Computed values

Within r2SCAN, orthorhombic Ca3Ga4O9 in Cmm2 is found to have a stiffness matrix element C44 of 38.9 GPa, a stiffness matrix element C55 of 31.7 GPa and a stiffness matrix element C66 of 41.9 GPa.
Within r2SCAN, Sr2Cu6Al3 in R-3c is found to have a partial DOS of Sr 4d states at E_F per eV and Sr atom of 0.43, a partial DOS of Cu 3d states at E_F per eV and Cu atom of 0.066 and a partial DOS of Al 3p states at E_F per eV and Al atom of 0.44.
Y4Al2S in C2/m was studied in r2SCAN, where its partial DOS of Y 4d states at E_F per eV and Y atom equals 0.83, its partial DOS of Al 3p states at E_F per eV and Al atom equals 0.35 and its partial DOS of S 3p states at E_F per eV and S atom equals 0.051.
Within r2SCAN+rVV10 shifted to the HSE06 gap, RbLi2TeCl in I4mm is found to have a direct absorption onset at α = 1 μm⁻¹ of 3.34 eV, a calculated absorption threshold measured from the band-gap energy of 0.29 eV, a direct absorption onset at α = 10 μm⁻¹ of 4.72 eV, a direct absorption coefficient at 589 nm of 0.00 per μm and a photovoltaic efficiency limit of a 0.5 μm film from direct optical transitions of 1.7 %.